Within HSE06 on r2SCAN geometries, an In atom (with a share of the trapped electrons; neighbours O at 2.12, 2.15, 2.26 and 2.29 Å; nearest metal Zn at 2.99 Å; 2.86 Å from the defect) at interstitial H (charge -1; as a hydroxyl; nearest metals Zn at 2.6 Å, Zn at 2.7 Å, In at 2.7 Å, In at 2.9 Å and Zn at 3.4 Å) in amorphous InGaZnO4 (remark: such values missed their lab check, which had only other elements; a learned potential made the glass; it may ionize in a larger cell; metals trap two of the electrons, and in HSE06 such forms are almost never as stable as charge +1) is found to have a ¹¹⁵In C_Q of 209 MHz and an electric field gradient asymmetry parameter of 0.56.